Simulation summary

| Compound | Symmetry | Case | Theory | Remark | Result |
|---|---|---|---|---|---|
| α-quartz SiO$_{2}$ | - | substitutional B impurity at the Si site complexed with a substitutional N impurity at the O site, charge 0, spin 1, about C1 symmetry, nucleus: N with 1 B at 1.63 Å and 1 Si at 1.78 Å, part of the defect and with the most spin | HSE | the ground state is unsure; HSE06, which gave the structure, may spread the hole too far | ¹⁴N Fermi contact hyperfine constant 24.8 MHz; ¹⁴N dipolar HFCC A$_{dip}$ (A∥ = A$_{iso}$ + 2A_dip) -21.9 MHz; ¹⁴N nuclear quadrupole coupling constant -4.24 MHz; asymmetry of the EFG tensor 0.05; spin-up minus spin-down electron count in the atom's Voronoi cell 1.746 electrons; s-orbital spin population in the atom's PAW sphere 0.040 electrons |
| Rh on Ru's site in amorphous Ru37Ta37N26 | - | mean over sites | r²SCAN | not checked against measurements; a learned potential made the glass; only 1 site gave a value; sites were chosen for an easy hop of the host's atom | vacancy binding energy, E$_{b}$, with a neighbouring Ru vacancy (positive if attractive) 0.06 eV; ΔQ relative to Ru self-diffusion (ΔE$_{m}$ − E$_{b}$, vacancy mechanism, E$_{b}$ > 0 for attraction) -0.43 eV |
| amorphous phase of In-Ga-Zn-O with 5:1:6 cation stoichiometry | - | Zn atom (bonded to 4 O; 2.42 Å from the defect) at interstitial H (charge -1; as a hydroxyl; nearest metals Zn at 2.4 Å, Zn at 2.5 Å, In at 2.5 Å, Zn at 2.5 Å and In at 2.9 Å) | r²SCAN | such values missed their lab check; a learned potential made the glass; metals trap two of the electrons, and in HSE06 such forms are almost never as stable as charge +1; includes a lasting rearrangement of the glass | ⁶⁷Zn C_Q -23.2 MHz; asymmetry η$_{Q}$ of the quadrupole coupling tensor 0.57 |
| [TaOF$_{5}$]²⁻ dianion in the aqueous phase | - | octahedral coordination, spin singlet | ωB97M-V/SMD//B3LYP-D4 with no outer waters | - | min. Ta-F Wiberg bond order (WBO) 0.43; largest WBI among the Ta–F bonds 0.60; Ta–O(oxo) WBI 1.55 |
| monoclinic HfO$_{2}$ | P2$_{1}$/c, #14 | H in an interstitial position complexed with the O self-interstitial, charge 0, spin 1/2, about C1 symmetry, nucleus: O with 3 Hf at 2.03 to 2.11 Å, 2.35 Å from the atom with the most spin | HSE | this charge is never the stable one | N$_{p}$↑ − N$_{p}$↓ in the atom's PAW sphere 0.065 electrons |
| reaction Ru(Cp)* + H* → Ru* + CpH* on Ru/Si-terminated CsCl-type RuSi(110) | - | - | rev-vdW-DF2 | this method puts whole depositions too far uphill | reaction energy at infinite separation of the adsorbed species 1.31 eV |
| HF on clean Cu(110) | - | molecularly adsorbed at 0.93 per nm² | r2SCAN+rVV10 | this method missed its lab check | ΔE$_{ads}$ (negative means binding) -0.36 eV |
| Al-doped tetragonal (P42/nmc) Hf$_{0.5}$Zr$_{0.5}$O$_{2}$ with Al on 12.5% of cation sites and compensating vacancies on 3.12% of O sites | - | stress-free, Hf$_{14}$Zr$_{14}$Al$_{4}$O$_{62}$ SQS supercell, one configuration | HSE06 on r2SCAN+rVV10 geometries | not checked against measurements; the polar phase is strongly distorted; a more distorted form of the stress-free polar phase is lower; the tetragonal cell is distorted, and is tetragonal only on average | highest occupied state relative to that of the ferroelectric Pca2_1 phase (anion alignment) 0.04 eV; ΔE$_{CBM}$ vs polar Pca21 phase (anion alignment) 0.56 eV |
| (2×1) Si(100) with one hydrogen atom chemisorbed on each atom of the surface dimers | - | etch step (*O)2(*SiH)SiF + HF(g) → (*O)(*SiH)SiF2 + *OH (HF breaking the Si-O back bond; O inserted in two of its back bonds), simulation cell of 1.18 nm² | HSE06-D3(BJ)//r2SCAN+rVV10 with a CCSD(T) cluster correction | r2SCAN+rVV10 missed its lab check on barriers | E$_{act}$ (adsorbed reactants → TS) 1.09 eV; transition-state energy relative to the separated reactants 0.77 eV; reverse activation barrier 1.18 eV |
| MeCHO adsorbed on 4H-SiC(0001), with one OH on each top Si atom | - | molecularly adsorbed at 1.02 per nm² | ωB97M-V//r2SCAN+rVV10 | not checked against measurements; an idealized termination | ΔE$_{ads}$ (negative means binding) -0.37 eV |
| gaseous Ru(EtCp)Me | - | name: (ethylcyclopentadienyl)(methyl)ruthenium | ωB97M-V//ωB97X-D3(BJ) | - | spin multiplicity of the lowest electronic state 1 |
| B at a subsurface interstitial site of Al-terminated Al$_{3}$Ta(110) | - | energetically most favourable site 2.15–5 Å into the slab, at 1.4 B atoms per square nanometre | rev-vdW-DF2 | this method missed its lab check on pure metals | boron absorption energy (gas reference: BH$_{3}$ minus 3/2 H$_{2}$, negative for exothermic uptake) 0.18 eV; relative energy vs. surface B -0.40 eV |
| amorphous SiOCN (hydrogen content 11 at.%, cell composition Si$_{40}$O$_{40}$N$_{18}$C$_{10}$H$_{14}$) | - | reaction Si-C + H2 → Si-H + H-C of one molecule with one Si-C bond, a single 1.98 Å bond, picked for its low product energy, between the attacked Si (bound to 3 O, 1 C) and the leaving C (bound to 2 H, 2 Si, angles to the bond 101°, 102°, 140°) | r2SCAN+rVV10 | not checked against measurements; the glass is a bond-switching model | reactant complex energy with respect to the isolated molecule and the empty glass -0.13 eV |
| elementary step CH$_{3}$C* → CH$_{3}$* + C* on CoAl(110) with mixed Al/Co termination | - | - | harmonic transition-state theory on RPBE//rev-vdW-DF2 | a lower minimum than the products' lies just after the saddle | log10 of the reverse rate constant in s⁻¹ at 300 °C, per site at unit coverages 4.4 |
| fcc Pb | - | crystal structure from r2SCAN | r2SCAN + SOC | - | ballistic conductance per unit area across the (001) plane 0.913 ×10¹⁵ S/m²; ballistic conductance per unit area across the (110) plane 0.826 ×10¹⁵ S/m²; ballistic conductance per unit area across the (111) plane 0.871 ×10¹⁵ S/m² |
| rutile TiO2 | - | (100) film strained 50% of the way to the lattice of MoO2, space group C2, the ideal rutile cell's axes | GGA-PBEsol | not checked against measurements; its symmetry isn't settled | a-axis lattice constant 4.580 Å; b 4.719 Å; c lattice parameter 2.856 Å; cell volume per formula unit 30.87 Å3 |